rev-vdW-DF2 run on bond-breaking step MoBr4* → MoBr3* + bromine adatom on molybdenum (110) with a preadsorbed CH3 density of 7.1 nm⁻², surface cell area 1.12 nm² finished: Mo-Br separation at the saddle point for the dissociating bond = 3.04 Å, abs(ν_imag) at the TS, rigid slab = 48 cm-1, total net Bader charge of the adsorbed species in the TS geometry = -1.13 e, ZPE correction to the forward barrier = -0.02 eV
rev-vdW-DF2 run on elementary step MoO2Br2(ads) + SiI3(ads) → MoO2Br(ads) + SiBrI3(ads) on Si-terminated hexagonal MoSi2(10-11) (remark: the surface itself rearranges; close to its periodic image, so may depend on the cell's size; further bonds break past the saddle) finished: Mo-Br separation at the saddle point for the dissociating bond = 2.56 Å, Br-Si bond length in the transition state (forming bond) = 3.21 Å, abs(ν_imag) at the TS, rigid slab = 19 cm-1, total net Bader charge of the adsorbed species in the TS geometry = -2.27 e, ZPE correction to the forward barrier = 0.00 eV